Simulation summary

Calculations on the reaction Hf-O + H2S → Hf-SH + H-O of one molecule with one Hf-O bond in HfSiO4 in non-crystalline form (in the pre-reaction complex at one representative 2.06 Å Hf–O bond, attacked Hf coordinated by 6 O, leaving O by 3 Hf at 111° and 115° to that bond) with r2SCAN+rVV10 (remark: a learned potential made the glass; other bonds change too) yield an internuclear distance r between the attacked hafnium and the leaving oxygen of 2.04 Å, a d(Hf–S) between the attacked atom and the S from the molecule of 3.08 Å, a distance between the S of the molecule and the transferred H of 1.36 Å and a r(leaving O···transferred H) of 2.65 Å.

Calculations on the reaction Hf-O + NH3 → Hf-NH2 + H-O of one molecule with one Hf-O bond in Hf2Si2O5N2 in non-crystalline form (at one 2.03 Å bond picked as typical, with the attacked Hf bonded to 5 O and 1 N, and the leaving O to 1 Si and 2 Hf at angles of 84° and 131° to the bond, with the molecule beside it, before it reacts) with r2SCAN+rVV10 (remark: a learned potential made the glass; other bonds change too) yield an internuclear distance r between the attacked hafnium and the leaving oxygen of 2.06 Å, a d(Hf–N) between the attacked atom and the N from the molecule of 3.16 Å, a distance between the N of the molecule and the transferred H of 1.02 Å and a r(leaving O···transferred H) of 1.87 Å.